Computed values

CH₃O adsorbed on Ru(101̄5) precovered with 2,3-dimethylbutadiene at 1.2 molecules per nm², 1.69 nm² cell, dmbd: 2,3-dimethylbutadiene / RPBE//rev-vdW-DF2 (remark: the same calculation in rev-vdW-DF2 missed its lab check on clean surfaces; the clean surface's cell may differ in width) / change in adsorption energy relative to the clean surface (positive = weaker binding) 0.00 eV
COOH adsorbed on Mo(110) precovered with 2.9 (CH3)3CN per nm², 1.75 nm² cell / r2SCAN+rVV10//rev-vdW-DF2 (remark: the same calculation in rev-vdW-DF2 missed its lab check on clean surfaces; the clean surface's cell may differ in width) / change in adsorption energy relative to the clean surface (positive = weaker binding) 0.19 eV